First-principles data

Within DFT (LDA), hafnium zinc aluminum carbide (Hf4ZnAlC2) (P-6m2) is found to have a DOS within ~0.2 eV of EF of 0.567 states/eV per atom. Within hybrid DFT (HSE06), the Ag-Cu-Ni compound Ag8CuNi (Cmmm) (biaxially strained by +3% in the (001) plane) (remark: doubtful) is found to have a DOS within ~0.2 eV of EF of 0.229 states/eV per atom and an energy difference ΔE with respect to the unstrained lattice of 7.289 meV/atom. Within DFT-PBEsol, SrIrAl4Si2 (P4/mmm) (on the lattice of CaIrAl4Si2) is found to have a DOS within ~0.2 eV of EF of 0.201 states/eV per atom. Within DFT-PBEsol, CaCuAl6 (P4/mmm) is found to have a DOS within ~0.2 eV of EF of 0.224 states/eV per atom, a Voigt–Reuss–Hill shear modulus of 45.07 GPa, a polycrystalline Young's modulus (Hill) of 112.3 GPa, an elastic constant C11 of 128.3 GPa, an elastic constant C12 of 23.61 GPa and an elastic constant C13 of 59.06 GPa. hafnium aluminum sulfide (HfAlS) (P4/nmm) was studied in hybrid DFT (HSE06), where its DOS within ~0.2 eV of EF equals 0.197 states/eV per atom. HgAs4Sb4S (R3m) was studied in DFT (LDA), where its DOS within ~0.2 eV of EF equals 0.240 states/eV per atom. the W-Pt compound WPt5 (R32) was studied in vdW-DF-cx, where its DOS within ~0.2 eV of EF equals 0.882 states/eV per atom. Within BLYP, Ca2MgAl3 (R-3m) is found to have a DOS within ~0.2 eV of EF of 0.557 states/eV per atom. Within vdW-DF3-opt2, the Ba-Ag-In compound BaAgIn6 (P4/mmm) (remark: doubtful) is found to have a DOS within ~0.2 eV of EF of 0.288 states/eV per atom. Within DFT (r2SCAN), zirconium hafnium niobium nitride (ZrHfNbN3) (P3m1) (biaxially strained by -1.5% in the (0001) plane) is found to have a DOS within ~0.2 eV of EF of 0.333 states/eV per atom, an energy difference ΔE with respect to the unstrained lattice of 7.705 meV/atom and a mean biaxial stress (tension positive) of -7.249 GPa. HfZr3C2N2 (Pmmm) (with the lattice vectors of HfTi3C2N2) was studied in DFT (r2SCAN), where its DOS within ~0.2 eV of EF equals 0.208 states/eV per atom. Within TM, titanium palladium boride (Ti2PdB2) (Cmmm) is found to have a DOS within ~0.2 eV of EF of 0.551 states/eV per atom. Ca2O2Cl3 (C2/m) was studied in AM05, where its DOS within ~0.2 eV of EF equals 0.646 states/eV per atom. Within optB88-vdW, the Mg-Y-Sc-Pt compound MgYScPt2 (I-4m2) (+1.5% (001) biaxial strain, out-of-plane dimension fixed) is found to have a DOS within ~0.2 eV of EF of 0.747 states/eV per atom. the Ru-Cu-Ag compound Ru2CuAg (Pmmm) was studied in DFT-PBEsol, where its DOS within ~0.2 eV of EF equals 1.267 states/eV per atom, its mean Fermi velocity ⟨vF⟩ equals 3.266 10⁵ m/s, its Voigt–Reuss–Hill shear modulus equals 62.10 GPa, its polycrystalline Young's modulus (Hill) equals 169.2 GPa, its ν (Hill average) equals 0.362 and its polycrystalline P-wave velocity equals 5.071 km s⁻¹. Within r2SCAN+rVV10, the Al-Ni compound Al3Ni2 (Immm) (biaxially strained by +2% in the (100) plane) is found to have a DOS within ~0.2 eV of EF of 0.417 states/eV per atom, an energy difference ΔE with respect to the unstrained lattice of 8.230 meV/atom and a mean biaxial stress (tension positive) of 4.976 GPa. sodium gallium telluride (NaGaTe2) (P-3m1) was studied in PBEsol+D3(BJ)+SOC, where its DOS within ~0.2 eV of EF equals 0.259 states/eV per atom and its mean Fermi velocity ⟨vF⟩ equals 3.251 10⁵ m/s. Within hybrid DFT (HSE06), Ga3NAs2 (P3m1) (external pressure of 6 GPa) is found to have a DOS within ~0.2 eV of EF of 0.062 states/eV per atom. Within OFR2, the Mg-Pd-In compound Mg3Pd2In (P4/mmm) is found to have a DOS within ~0.2 eV of EF of 0.320 states/eV per atom. magnesium lanthanum silver silicide (MgLaAgSi2) (I-4m2) was studied in hybrid DFT (HSE06), where its DOS within ~0.2 eV of EF equals 0.331 states/eV per atom. Within DFT-PBEsol, the Zr-Au compound ZrAu (Cmcm) is found to have a DOS within ~0.2 eV of EF of 1.072 states/eV per atom, a mean Fermi velocity ⟨vF⟩ of 2.497 10⁵ m/s, a directionally averaged bare plasma frequency of 3.521 eV and a bulk resistivity × MFP, directional mean of 12.34 10⁻¹⁶ Ω m². MoSi2-type Ti2Pd (I4/mmm) (biaxially strained by +1.5% in the (110) plane) was studied in WC, where its DOS within ~0.2 eV of EF equals 0.674 states/eV per atom and its mean Fermi velocity ⟨vF⟩ equals 3.913 10⁵ m/s. niobium boride (NbB3) (R-3m) was studied in hybrid DFT (HSE06), where its DOS within ~0.2 eV of EF equals 0.314 states/eV per atom, its Voigt–Reuss–Hill shear modulus equals 202.6 GPa, its polycrystalline Young's modulus (Hill) equals 479.0 GPa, its elastic constant C11 equals 568.0 GPa, its elastic constant C12 equals 96.59 GPa and its elastic constant C13 equals 128.9 GPa. Within BLYP, tantalum molybdenum silicide (TaMoSi) (Cmcm) is found to have a DOS within ~0.2 eV of EF of 0.515 states/eV per atom.